First-principles data

Calculations on gaseous Ru(O)H2⁺ (quartet, rearranged, cation of: dihydridooxoruthenium) with ωB97X-D3(BJ) yield a lowest Hirshfeld spin population (Nα − Nβ) on one H atom of -0.01 and a maximum Hirshfeld spin population on a single H atom of 0.03.

With ωB97X-D3(BJ), we obtain for gaseous [(CuH)2]⁻ (doublet, anion of: copper monohydride dimer) a lowest Hirshfeld spin population (Nα − Nβ) on one H atom of 0.00 and a maximum Hirshfeld spin population on a single H atom of 0.05.

Calculations on gaseous Hf(O)H2⁺ (doublet, rearranged, cation of: dihydridooxohafnium) with ωB97X-D3(BJ) yield a lowest Hirshfeld spin population (Nα − Nβ) on one H atom of 0.00 and a maximum Hirshfeld spin population on a single H atom of 0.01.